Simulation summary

[DFT (PBEsol)] Al3PtTa2 [R-3m, no. 166], neutral Pt antisite on the Ta site (PtTa), relative to the pure elements, supercell of 24 atoms: formation energy = 0.57 eV
[vdW-DF2] SnSi6 [Cm, no. 8], neutral Si vacancy (VSi) (site 1 of 12), Sn-rich limit, 42-atom supercell (remark: doubtful: it includes the strain energy of another functional's geometry): formation energy = -0.01 eV
[r2SCAN meta-GGA] CuY2Mg3 [R-3m, no. 166], neutral Y vacancy (VY), relative to the pure elements, supercell of 24 atoms: formation energy = 1.88 eV
[HSE06 hybrid DFT] Sr2Ir3CuGa4 [P-4m2], neutral H interstitial, 30-atom cell, from the pure elements (remark: doubtful: it includes the strain energy of another functional's geometry): formation energy = 0.02 eV
[r2SCAN+rVV10] WMn3O6 [R-3, no. 148], neutral O interstitial (O_{i}), relative to the pure elements, supercell of 40 atoms (remark: not the ground state; doubtful: it includes the strain energy of another functional's geometry): formation energy = -1.14 eV
[r2SCAN meta-GGA] La5Co2Ge [Fmmm], neutral La vacancy (14-fold site), 32-atom cell, from the pure elements: formation energy = 0.65 eV
[DFT (PBEsol)] Ti10VSb5 [C2], neutral Sb vacancy (next to 10 Ti), 32-atom cell, from the pure elements: formation energy = 3.93 eV
[r2SCAN+D3(BJ)] Se2S [P1, no. 1], neutral Se antisite on the S site (SeS) (site 1 of 2), S-rich limit, 36-atom supercell: formation energy = 0.06 eV
[PET-OMAD-S (machine-learned potential)] TaZrSe2Te2 [P-3m1, no. 164], neutral Te interstitial (Te_{i}), relative to the pure elements, supercell of 24 atoms (remark: doubtful: it includes the strain energy of another functional's geometry): formation energy = 1.34 eV
[DFT (PBEsol)] Cd7Se6Te [R3m, no. 160], neutral Se vacancy (VSe) (site 6 of 6), relative to the pure elements, supercell of 42 atoms: formation energy = 2.74 eV
[PET-OMAD-S (machine-learned potential)] Al12Sr [I4/mmm, no. 139], neutral Sr vacancy (VSr), Al-rich limit, 52-atom supercell: formation energy = 2.05 eV
[PET-OMat-S (machine-learned potential)] In2Zr9Mg [P4/mmm, no. 123], neutral interstitial H (H_{i}), relative to the pure elements, supercell of 24 atoms: formation energy = -0.80 eV
[r2SCAN meta-GGA] Al4Ga3CuCa2 [P-4m2, no. 115], neutral Ga vacancy (VGa) (5-fold site), relative to the pure elements, supercell of 30 atoms: formation energy = 1.72 eV
[r2SCAN+rVV10] NiLaO3 [Imma, no. 74], neutral La vacancy (VLa), relative to the pure elements, supercell of 40 atoms (remark: doubtful: it includes the strain energy of another functional's geometry): formation energy = 12.22 eV
[r2SCAN meta-GGA] Hg2Ba [Imma, no. 74], neutral Ba vacancy (VBa), Ba-rich limit, 24-atom supercell: formation energy = 2.41 eV
[TPSS] alpha2-trititanium aluminide, neutral Al antisite on the Ti site (AlTi), Al-rich limit, 24-atom supercell (remark: doubtful: it includes the strain energy of another functional's geometry): formation energy = -0.58 eV